{"compound": "C3Hf2Y", "space_group": "#164", "method": "DFT-r2SCAN", "formation enthalpy [eV per atom]": -0.8}
{"compound": "ordered ZnSe0.5S0.5", "space_group": "#156", "system": "superlattice with a 4 + 4 repeat", "method": "Stillinger-Weber (force field)", "volume [Å³ per atom]": 21}
{"compound": "Al5Cu", "space_group": "#123", "method": "v2-sregTM", "computed energy gap [eV]": 0.0}
{"compound": "SnSiO4", "space_group": "Cmmm", "method": "DFT-HSE06", "strong-absorption edge at α = 10 × 10⁴ cm⁻¹ [eV]": 6.298, "reflectance at 589 nm [%]": 8.454, "refractive index at 589 nm": 1.820, "k at 589 nm": 0.000, "refractive index at 193 nm": 2.068, "k at 193 nm": 0.169}
{"compound": "GaInLaPd2Sc", "space_group": "#10", "system": "superlattice with a 1 + 1 repeat", "method": "DFT-r2SCAN", "calculated density [g/cm^3]": 7.558, "average nearest-neighbor distance [Å]": 2.774, "lattice parameter along the a axis [Å]": 7.028, "unit cell dimension b [Å]": 4.582, "cell parameter along the c axis [Å]": 7.932, "conventional-cell β [°]": 90.57}
{"compound": "Al2Ni3Ta", "space_group": "#123", "method": "DFT-PBEsol", "density of states within about 0.4 eV of the Fermi energy [states/eV per atom]": 0.658}
{"compound": "CoCrTi2", "space_group": "#123", "method": "MACE-MPA-0 (machine-learned potential)", "elastic stiffness coefficient c44 [GPa]": 49.64, "polycrystalline Poisson's ratio ν (Hill average)": 0.347, "polycrystalline longitudinal elastic wave velocity vl [km/s]": 6.183, "transverse wave speed cT in a polycrystalline solid [km/s]": 2.994, "Debye temperature derived from elastic moduli [K]": 422.0}
{"compound": "Ag2AsPSn", "space_group": "#10", "system": "superlattice with a 1 + 1 repeat", "method": "OFR2", "remark": "doubtful: the k-mesh, or the interpolation on it, may be too coarse", "density of states within about 0.4 eV of the Fermi energy [states/eV per atom]": 0.395}
{"compound": "As4GeHg2Sn", "space_group": "#82", "method": "TPSS", "remark": "doubtful: it includes the strain energy of another functional's geometry", "formation enthalpy [eV per atom]": 0.0}
{"compound": "As2Au3CsKRb", "space_group": "#160", "system": "superlattice with a 1 + 1 repeat", "method": "PET-OMAD-S+D3(BJ) (machine-learned potential)", "Debye temperature derived from elastic moduli [K]": 143.2}
{"compound": "Co2Ge3La2Si3", "space_group": "#25", "system": "superlattice with a 1 + 1 repeat", "method": "DFT-PBEsol", "formation enthalpy [eV per atom]": -0.7}
{"compound": "BNiPd", "space_group": "#127", "system": "superlattice with a 1 + 1 repeat", "method": "rev-vdW-DF2", "density of states within about 0.4 eV of the Fermi energy [states/eV per atom]": 0.569}